DFT results

At the TM level, Ag2CdSiS3Te(010) surface (Cm) (film 11.8 angstroms in thickness) (remark: doubtful: it includes the strain energy of another functional's geometry) shows a specific surface energy of 0.38 J m⁻². According to r²SCAN, Sb substituting for Ni in Ni2B (I4/mcm) (1 in 16) has an electronic density of states near the Fermi level (within about 0.4 eV) of 0.478 states/eV per atom. According to PBEsol, Co2PdNi2(110) surface (I4/mmm) (film 7.2 angstroms in thickness) has an electronic density of states near the Fermi level (within about 0.2 eV) of 1.310 states/eV per atom, a spin polarization near the Fermi level of -73.48 % and a maximum site-projected spin moment of 1.993 Bohr magnetons. At the r2SCAN+SOC level, the (100) surface of WRh3 (Pmmn) (8.6 Å film) shows an E_vac − E_F of 5.14 eV.